We ran WC on WC-type RuB and found that its density of states N(E) averaged over approximately EF ± 0.2 eV is 0.280 states/eV per atom and its mean magnitude of the group velocity on the Fermi surface is 6.544 10⁵ m/s. When tetragonal Au1 Zr3 (P4/mmm, #123) is calculated with PBEsol, the density of states N(E) averaged over approximately EF ± 0.2 eV is 0.743 states/eV per atom, the mean magnitude of the group velocity on the Fermi surface is 3.082 10⁵ m/s, the Hill shear modulus is 46.77 GPa, the VRH Young's modulus is 124.2 GPa, the elastic tensor component C11 is 188.7 GPa and the elastic tensor component C12 is 65.15 GPa. When V2CuGa (P4/mmm) is calculated with HSE06, the density of states N(E) averaged over approximately EF ± 0.2 eV is 0.611 states/eV per atom, the mean magnitude of the group velocity on the Fermi surface is 4.764 10⁵ m/s, the Hill shear modulus is 61.43 GPa, the VRH Young's modulus is 165.0 GPa, the elastic tensor component C11 is 205.1 GPa and the elastic tensor component C12 is 185.4 GPa. When Sc3Ir2Cu (P4/mmm) is calculated with vdW-DF3-opt1 (remark: doubtful), the density of states N(E) averaged over approximately EF ± 0.2 eV is 0.481 states/eV per atom. We ran r2SCAN on L12 CrNi3 (Pm-3m) and found that its density of states N(E) averaged over approximately EF ± 0.2 eV is 1.072 states/eV per atom, its mean magnitude of the group velocity on the Fermi surface is 2.253 10⁵ m/s, its spin polarization near EF is 77.55 % and its largest local magnetic moment (spin contribution) is 2.682 Bohr magnetons. When monoclinic Na1 O3 (P21, #4) is calculated with r2SCAN, the density of states N(E) averaged over approximately EF ± 0.2 eV is 1.143 states/eV per atom. When tetragonal Cu1 Rh3 (P4/mmm, #123) (with the lattice vectors of Ag3Cu) is calculated with HSE06, the density of states N(E) averaged over approximately EF ± 0.2 eV is 0.722 states/eV per atom. We ran r2SCAN on L12 Pt3Al (-0.8% isotropic strain within the (110) plane) and found that its density of states N(E) averaged over approximately EF ± 0.2 eV is 0.640 states/eV per atom, its mean magnitude of the group velocity on the Fermi surface is 4.057 10⁵ m/s, its energy relative to the unstrained structure is 2.499 meV atom⁻¹ and its average in-plane stress (tensile positive) is -3.424 GPa. We ran PBEsol on hexagonal Al1 Ga1 Y1 (P-6m2, #187) (remark: doubtful: it relaxed to a cell whose proportions differ from the given one's by over 8%) and found that its density of states N(E) averaged over approximately EF ± 0.2 eV is 0.382 states/eV per atom, its mean magnitude of the group velocity on the Fermi surface is 6.198 10⁵ m/s, its Hill shear modulus is 58.57 GPa, its VRH Young's modulus is 141.3 GPa, its elastic tensor component C11 is 180.9 GPa and its elastic tensor component C12 is 37.55 GPa. When cubic Cu1 Pd1 Zn2 (Fm-3m, #225) is calculated with HSE06, the density of states N(E) averaged over approximately EF ± 0.2 eV is 0.254 states/eV per atom and the mean magnitude of the group velocity on the Fermi surface is 13.54 10⁵ m/s. When orthorhombic S2 Sb1 Y3 (Immm, #71) is calculated with PBEsol, the density of states N(E) averaged over approximately EF ± 0.2 eV is 0.395 states/eV per atom, the Hill shear modulus is 46.58 GPa, the VRH Young's modulus is 118.2 GPa, the ν_VRH is 0.269, the speed of sound (longitudinal, polycrystalline) is 5.216 km s⁻¹ and the aggregate shear-wave velocity VS is 2.933 km s⁻¹. When orthorhombic Au1 Pd2 (Immm, #71) is calculated with LDA, the density of states N(E) averaged over approximately EF ± 0.2 eV is 1.504 states/eV per atom and the mean magnitude of the group velocity on the Fermi surface is 2.687 10⁵ m/s. We ran PBEsol on cubic Mn3 Si1 (Fm-3m, #225) (-2.4% uniaxial strain parallel to [001]) (remark: doubtful) and found that its density of states N(E) averaged over approximately EF ± 0.2 eV is 1.030 states/eV per atom, its mean magnitude of the group velocity on the Fermi surface is 1.745 10⁵ m/s, its spin polarization near EF is 69.10 %, its largest local magnetic moment (spin contribution) is 2.160 Bohr magnetons, its energy relative to the unstrained structure is 3.985 meV atom⁻¹ and its uniaxial stress (tension positive) is -4.761 GPa. In experiments on unstrained Mn3 Si1 (Heusler type, Fm-3m), the ordered moment is 2 μB (for Mn, Mn I site, approximate). When hexagonal As2 Si1 Ta3 Zr3 (P-62m, #189) is calculated with AM05, the density of states N(E) averaged over approximately EF ± 0.2 eV is 1.111 states/eV per atom. We ran HSE06 on orthorhombic ordered Mg0.5Zn0.5 (Cmcm, #63) and found that its density of states N(E) averaged over approximately EF ± 0.2 eV is 0.291 states/eV per atom and its mean magnitude of the group velocity on the Fermi surface is 10.38 10⁵ m/s. When tetragonal Au1 Hf1 (P4/nmm, #129) is calculated with r2SCAN, the density of states N(E) averaged over approximately EF ± 0.2 eV is 0.459 states/eV per atom and the mean magnitude of the group velocity on the Fermi surface is 5.289 10⁵ m/s. We ran HSE06 on trigonal Cu2 Ga3 (P-3m1, #164) (+0.75% uniaxial strain parallel to [0001]) and found that its density of states N(E) averaged over approximately EF ± 0.2 eV is 0.329 states/eV per atom, its energy relative to the unstrained structure is 0.318 meV atom⁻¹ and its uniaxial stress (tension positive) is 0.919 GPa. We ran HISS on tetragonal ordered Ge0.5Sn0.5PbC (I-4m2, #119) and found that its density of states N(E) averaged over approximately EF ± 0.2 eV is 0.333 states/eV per atom. When InGa3BAs5 (R3m) is calculated with PBEsol, the density of states N(E) averaged over approximately EF ± 0.2 eV is 0.033 states/eV per atom. We ran AM05 on rhombohedral C1 Zr2 (R-3m, #166) and found that its density of states N(E) averaged over approximately EF ± 0.2 eV is 0.494 states/eV per atom and its mean magnitude of the group velocity on the Fermi surface is 4.028 10⁵ m/s. When tetragonal Ba1 Ge2 Pd1 Si1 (I4mm, #107) (+3% isotropic strain within the (100) plane) is calculated with LDA, the density of states N(E) averaged over approximately EF ± 0.2 eV is 0.358 states/eV per atom, the energy relative to the unstrained structure is 14.67 meV atom⁻¹ and the average in-plane stress (tensile positive) is 3.724 GPa. We ran r2SCAN+SOC on La3In2Ga (P-3m1) and found that its density of states N(E) averaged over approximately EF ± 0.2 eV is 0.458 states/eV per atom. We ran HSE03 on tetragonal Cu1 Ge2 Mn1 Pd1 (I-4m2, #119) and found that its density of states N(E) averaged over approximately EF ± 0.2 eV is 0.305 states/eV per atom, its spin polarization near EF is 8.07 % and its largest local magnetic moment (spin contribution) is 4.503 Bohr magnetons. We ran HSE06 on tetragonal B2 Co2 Mo1 (I4/mmm, #139) and found that its density of states N(E) averaged over approximately EF ± 0.2 eV is 0.392 states/eV per atom. We ran LDA+SOC on trigonal Pt1 S2 Se2 Ti1 (P-3m1, #164) (6 GPa) and found that its density of states N(E) averaged over approximately EF ± 0.2 eV is 0.256 states/eV per atom. We ran HSE06 on ε-Hf3N2 and found that its density of states N(E) averaged over approximately EF ± 0.2 eV is 0.201 states/eV per atom. We ran PBEsol+SOC on tetragonal In1 Mo3 (P4/mmm, #123) (with the lattice vectors of Ta3In) and found that its density of states N(E) averaged over approximately EF ± 0.2 eV is 0.730 states/eV per atom and its mean magnitude of the group velocity on the Fermi surface is 3.143 10⁵ m/s. When orthorhombic Ag2 Ga1 Ge1 Sr1 (Imm2, #44) (with the lattice vectors of SrZn2GaGe) is calculated with r2SCAN, the density of states N(E) averaged over approximately EF ± 0.2 eV is 0.342 states/eV per atom, the direction-averaged Drude plasma frequency is 5.000 eV and the direction-averaged ρλ is 16.22 10⁻¹⁶ Ω m². We ran TM on Hf3CN2 (P-62m) and found that its density of states N(E) averaged over approximately EF ± 0.2 eV is 0.694 states/eV per atom. We ran HSE12 on rhombohedral Se3 Te1 (R-3c, #167) (remark: doubtful) and found that its density of states N(E) averaged over approximately EF ± 0.2 eV is 0.286 states/eV per atom. When trigonal Hf3 S2 Se3 Te1 (P3m1, #156) (-1.6% isotropic strain within the (0001) plane) is calculated with optB88-vdW, the density of states N(E) averaged over approximately EF ± 0.2 eV is 0.179 states/eV per atom. We ran LDA on Sn2PbSi (P3m1) (at 4.5 GPa) and found that its density of states N(E) averaged over approximately EF ± 0.2 eV is 0.172 states/eV per atom.